[HSE06 ΔSCF on r2SCAN+rVV10 geometries] F/a-SiO2 at 4.1 F atoms nm⁻², N atom (bonded to H and 2 C, and to Si of the surface) of intact adsorbed HNMe2, coverage = 0.69/nm2 (remark: its lab check passed, but had no case like this; one small patch, and a learned potential made the glass; the surface is metastable, as it has a lower form): N 1s core-level binding energy (CLBE, from the surface's pre-adsorption vacuum level, aligned to one measured peak) = 407.03 eV
[HSE06 ΔSCF on r2SCAN+rVV10 geometries] amorphous Si3N4 surface bearing 4.3 F nm⁻² and 4.3 NH nm⁻², surface N atom (bonded to H and 2 Si, and to Al of the adsorbate; 0.8 Å below the adsorbate-free surface's top heavy atom) beside intact adsorbed AlCl3, coverage = 0.86/nm2 (remark: its lab check passed, but had no case like this; one small patch, and a learned potential made the glass; the surface is metastable, as it has a lower form): N 1s core-level binding energy (CLBE, from the surface's pre-adsorption vacuum level, aligned to one measured peak) = 404.04 eV, N 1s BE shift from the substrate signal = 1.13 eV